DFT results

Li<sub>5</sub>Ni<sub>5</sub>Sn<sub>2</sub>O<sub>12</sub> [No. 5] by HSE06, on the structure from r²SCAN+U → electronic dielectric constant 4.59
carbon [No. 71] by r²SCAN+rVV10 → MFP below which phonons contribute 50% of κ<sub>lat</sub> at 300 K (r²SCAN, BTE) 558.8 nm, lattice contribution to the thermal conductivity at 300 K (directional average, single isotope per element, r2SCAN + BTE) 89.10 W/m-K, four-phonon (4ph) share of scattering among the phonons responsible for heat transport at 300 K from the Peierls–Boltzmann equation in r2SCAN 0.8 %
Ag2TiO3 [C2/c] by PBEsol, harmonic → lowest non-acoustic phonon frequency at Γ using the PBEsol functional (negative values denote imaginary modes) 19 1/cm, highest Γ-point phonon frequency without LO-TO splitting (PBEsol) 710 1/cm, PBEsol frequency of the softest cell-doubling mode (negative values denote imaginary modes) 18 1/cm, PBEsol minimum phonon frequency ω<sub>min</sub> (negative if imaginary, otherwise set to 0) 0 1/cm, PBEsol highest phonon frequency ω<sub>max</sub> 722 1/cm, centroid of the PBEsol phonon density of states 276 1/cm
Ti<sub>4</sub>CuO<sub>2</sub> [No. 63] by r²SCAN → relative width of the superconducting gap distribution on the Fermi surface in r2SCAN, with any spin-orbit coupling correction 57 %, r2SCAN London penetration depth λ<sub>L</sub> in the clean limit, including any SOC correction 82 nm, ξ<sub>0</sub> (clean limit, r2SCAN + any SOC correction) 66 nm, electron–phonon coupling constant times mean square phonon energy (r2SCAN, including any spin–orbit correction) 494 meV², ω<sub>ln</sub> 20.4 meV
Li<sub>7</sub>In<sub>2</sub>(01-11) slab [No. 164] by r²SCAN → specific surface energy 0.63 J m-2
Cr6O11 [P-1] by r²SCAN → enthalpy of formation -2.25 eV/atom
Y<sub>3</sub>O<sub>4</sub>Br [No. 63] by r²SCAN → shear modulus 40 GPa, Young modulus 107 GPa
distorted 1T-niobium ditelluride by r²SCAN → intermediate principal plasma energy normalized to the largest 0.51, solar absorption efficiency of a flat surface 54 %, visible light transmittance of a film 10 nm thick 33 %, Q<sub>LSP</sub> (−ε′/ε″) at 633 nm 0.00, reflectance (633 nm) 43 %, reflectance difference between polarizations at 633 nm 13 points
BaNi5Ge3 [Cmcm] by r²SCAN → electrical resistivity due to phonon scattering at 300 K in the direction of highest conductivity (r²SCAN plus any spin-orbit coupling correction) 31.60 μΩ·cm
Al<sub>5</sub>As<sub>3</sub>Se<sub>3</sub> [No. 8], carriers: both by full matrix elements in PBEsol, on HSE06's bands → μ<sub>n</sub> computed using full matrix elements 250 cm² V⁻¹ s⁻¹, hole mobility calculated with full matrix elements 9 cm² V⁻¹ s⁻¹
Li<sub>2</sub>ThCl<sub>6</sub> [No. 162] by r²SCAN → mass density 3.48 g/cc, E<sub>hull</sub> (compound itself excluded from the hull) 27 meV atom⁻¹, E<sub>coh</sub> 4.17 eV/atom
CaCuSF [No. 129] by PBEsol, with HSE06's band energies → electron weighted mobility μ<sub>w</sub> (mobility × DOS mass^(3/2)) 19 cm² V⁻¹ s⁻¹, electron mobility along the c axis 69 cm² V⁻¹ s⁻¹
kesterite ZnAg2GeS4 [I-4] by AMSET without the carriers' screening of phonons (r²SCAN's bands fitted to HSE06's, with spin-orbit coupling) → ratio of POP to total scattering rate for holes in the pristine crystal at T = 900 K 86 %, p-type power factor anisotropy at 900 K (AMSET, best-axis peak over worst-axis value at the same doping) 1.6, peak thermoelectric power factor (PF) for holes along the most favorable axis calculated with AMSET at 900 K 12.4 μW/(cm K²), σ (p = 10¹⁹ cm⁻³, 900 K, AMSET) 4 S/cm, AMSET-calculated mobility at 900 K for a hole concentration of 10¹⁹ cm⁻³ 2 cm² V⁻¹ s⁻¹
CdIn<sub>4</sub>P<sub>4</sub>S [No. 160] by Boltzmann equation in r²SCAN → off-diagonal fraction κ<sub>OD</sub>/κ<sub>L</sub> at 300 K (BTE, r2SCAN) 0.41 %, lattice thermal conductivity anisotropy ratio κ<sub>max</sub>/κ<sub>min</sub> at 300 K (BTE, r2SCAN) 1.32, lowest directional κ<sub>L</sub> at 300 K (r2SCAN, phonon BTE) 17.17 W/m-K, mean phonon Γ/ω at 300 K (r2SCAN BTE) 0.48 %, r²SCAN-calculated mean κ<sub>ph</sub> at 300 K 20.8 W/m-K
Tl<sub>2</sub>HgSiSe<sub>4</sub> [No. 121] by r²SCANh → ε<sub>s</sub> 28.3
SmMoO4Cl [C2/m] by r²SCAN → MFP below which phonons contribute 50% of κ<sub>lat</sub> at 300 K (r²SCAN, BTE) 15.4 nm, lattice contribution to the thermal conductivity at 300 K (directional average, single isotope per element, r2SCAN + BTE) 1.93 W/m-K, four-phonon (4ph) share of scattering among the phonons responsible for heat transport at 300 K from the Peierls–Boltzmann equation in r2SCAN 23.8 %
orthorhombic dichromium boride by GGA-PBEsol → compression modulus 316 GPa
cubic double perovskite barium zinc tungstate by G₀W₀@r²SCAN, before the exciton → calculated E<sub>g</sub> (G0W0, no excitonic correction) 4.84 eV
vanadium(III) sulfate [No. 14] by r²SCAN+U → enthalpy of formation -1.86 eV/atom
La<sub>3</sub>NS<sub>3</sub> [No. 62] by r²SCAN → magnetic moment per atom 0.00 μB/atom
Y<sub>4</sub>TiN<sub>5</sub>(110) slab [No. 139] by r²SCAN → work function 1.93 eV
Zn<sub>5</sub>Te<sub>4</sub>S [No. 156] by HSE (remark: or more) → HSE06 hole effective mass along the heaviest direction 50 m_e
Ba2UN3 [Cmme], (111) surface by r²SCAN → specific surface energy 0.54 J m-2
Zr<sub>5</sub>CoSb<sub>3</sub> [No. 193] by r²SCAN, with independent particles → film k at 193 nm 2.52, refractive index n of the film at 193 nm 1.76, film thickness required to reach an optical density of 3 at 193 nm 42 nm
Ba2YMn3O7 [Pmmm] by r²SCAN, under hydrostatic pressure → bulk modulus under hydrostatic pressure 126 GPa
Li<sub>2</sub>InAlSe<sub>4</sub> [No. 82], temperature: 300, mass of: Li, mass: 107.9 by Boltzmann equation in r²SCAN+rVV10, with Li's mass set to 107.9 → average lattice thermal conductivity at 300 K (BTE, r2SCAN) with the atomic mass of one element changed 3.55 W/m-K, phonon thermal conductivity κ<sub>ph</sub> in the highest-κ direction at 300 K, from the Boltzmann equation with r2SCAN and a modified mass for one element 4.15 W/m-K, r2SCAN BTE phonon thermal conductivity κ<sub>ph</sub> in the direction of poorest heat conduction at 300 K, with one element assigned a different mass 3.26 W/m-K, ratio of maximum to minimum directional lattice thermal conductivity at 300 K from the Boltzmann transport equation with r2SCAN and an altered atomic mass for one element 1.27, mean phonon thermal conductivity of the isotopically pure crystal at 300 K from the Boltzmann transport equation in r2SCAN, with the mass of one element altered 3.65 W/m-K, average phonon linewidth-to-frequency ratio at 300 K from the r2SCAN Boltzmann transport equation with the mass of one element modified 1.70 %
Zr<sub>4</sub>C<sub>3</sub>N [No. 166] by G₀W₀@r²SCAN → G0W0 quasiparticle lifetime of electrons 2 eV above the Fermi level 10.5 fs, G0W0 electron inelastic mean free path at 2 eV 8.5 nm, G0W0 electron inelastic mean free path at 5 eV 1.1 nm, inelastic lifetime τ of 2 eV holes in the G0W0 approximation 16.2 fs, inelastic scattering length of holes at 2 eV in the G0W0 approximation 7.9 nm
ScPt<sub>2</sub>Si(130) slab [No. 63] by r²SCAN+rVV10 → work function 4.44 eV
ScZrBi [No. 139] by GGA-PBEsol → V/N 23.4 Å³/atom
trirutile cobalt tantalate by harmonic phonons (r²SCAN, with PBEsol+U's Born charges) → min. optical phonon freq. at Γ (DFT-r2SCAN, neg. if imag.) 34 1/cm, highest Γ-point phonon frequency without LO-TO splitting (r2SCAN) 882 1/cm, lowest phonon frequency at cell-doubling wave vectors from r2SCAN (negative values denote imaginary modes) 30 1/cm, frequency of the leading phonon instability in r²SCAN (negative, 0 if no mode is unstable) 0 1/cm, phonon cutoff frequency from r2SCAN 882 1/cm, centre of gravity of the r²SCAN vibrational density of states 359 1/cm
Ba5Sb4 [Cmce] by G0W0 with spin-orbit coupling → calculated energy gap 0.97 eV
cubic perovskite strontium titanate by r²SCAN+U → shear modulus 122 GPa, Young modulus 301 GPa; vs observed: shear modulus 117 GPa (perovskite, isotropic aggregate), Young's modulus 267 GPa